DFT results

With HSE06 on r²SCAN geometries, we obtain for the 24 In atoms in amorphous InGaZnO₄ with a low mass density of 4.75 g cm⁻³ (undefected host, quenched structure no. 1) (remark: such values missed their lab check, which had only other elements; a learned potential made the glass) a mean absolute ¹¹⁵In NQCC (C_Q) over all In nuclei of 281 MHz, a mean absolute ¹¹⁵In quadrupolar coupling constant C_Q over the 18 sites coordinated by 5 O atoms of 282 MHz and a mean absolute ¹¹⁵In quadrupolar coupling constant C_Q over the 4 sites coordinated by 6 O atoms of 249 MHz.